Simulation summary

r²SCAN predicts that the (010) surface of VAsO5 [P1] (remark: may be polar) has a surface formation energy of 0.11 J m-2.

r²SCAN gives willemite-II Si3N4(100) a surface formation energy of 2.88 J m-2. In the lab, Si3N4 (phase not stated) shows a mean surface energy of 1.8 J/m² (powder, clean, not oxidised).

r²SCAN predicts that Be13Si3B6C2(103) [#115] (remark: may be polar) has a surface formation energy of 1.62 J m-2.

r²SCAN+rVV10 predicts that the (100) surface of Mg2(BO3)(OH) [P21] has a surface formation energy of 0.58 J m-2.

r²SCAN gives Au2MoO6(201) [#136] a surface formation energy of 0.03 J m-2.

r²SCAN+rVV10 predicts that Cs2MgTe2(100) [#132] has a surface formation energy of 0.13 J m-2.

r²SCAN predicts that ordered Sn0.8Ge0.2(105) [#74] has a surface formation energy of 0.75 J m-2.

GGA-PBEsol predicts that NbN(10-11) [#189] has a surface formation energy of 2.54 J m-2.

r²SCAN predicts that the (100) surface of NaMn4N4 [I4/m] has a surface formation energy of 1.24 J m-2.

r²SCAN+U+rVV10 predicts that CdMnGeO4(201) [#62] has a surface formation energy of 1.15 J m-2.

r²SCAN+rVV10 predicts that Bi2FeMoO7(31-1) [#9] (remark: may be polar) has a surface formation energy of 0.80 J m-2.

r²SCAN+U gives Mo2O3(0001) [#167] a surface formation energy of 1.52 J m-2.

r²SCAN gives the (105) surface of CsLiMnS2 [I-4m2] a surface formation energy of 0.42 J m-2.

r²SCAN predicts that KCuHfS3(011) [#63] has a surface formation energy of 0.49 J m-2.

r²SCAN+rVV10 gives the (110) surface of TlSn2Sb [Pmmn] a surface formation energy of 0.56 J m-2.

r²SCAN predicts that Tb2Zn3Ge5(102) [#6] has a surface formation energy of 0.71 J m-2.

r²SCAN predicts that Zn3AuInO5(11-20) [#156] has a surface formation energy of 1.11 J m-2.

r²SCAN gives the (110) surface of Ti3Mn2FeN [F-43m] a surface formation energy of 2.37 J m-2.

r²SCAN predicts that CoPd5Si3(102) [#38] has a surface formation energy of 1.37 J m-2.

GGA-PBEsol gives MnPd4Ag(112) [#123] a surface formation energy of 1.69 J m-2.

r²SCAN gives Pd2TiO6(101) [#10] a surface formation energy of 1.19 J m-2.

r²SCAN predicts that Mn4Ir3Al4(112) [#123] has a surface formation energy of 1.97 J m-2.

r²SCAN predicts that Hf2MnCo(103) [#123] has a surface formation energy of 2.21 J m-2.

r²SCAN predicts that SiPN3(010) [#9] has a surface formation energy of 1.68 J m-2.

r²SCAN predicts that Sr3Co2Ni4P6(011) [#71] has a surface formation energy of 0.76 J m-2.

r²SCAN predicts that xenotime-type ScAsO4(310) has a surface formation energy of 0.86 J m-2.

r²SCAN predicts that the (110) surface of Fe9Si [P4/mmm] has a surface formation energy of 2.27 J m-2.

r²SCAN+rVV10 gives the (110) surface of YPtAuCd [F-43m] a surface formation energy of 1.25 J m-2.

r²SCAN gives LiFeCo2(001) [#123] a surface formation energy of 1.26 J m-2.

r²SCAN predicts that Mn2GaC(10-11) [#194] has a surface formation energy of 1.48 J m-2.

r²SCAN gives MnPd(012) [#14] a surface formation energy of 1.48 J m-2.

r²SCAN gives K8Ag2WS8(11-2) [#5] a surface formation energy of 0.20 J m-2.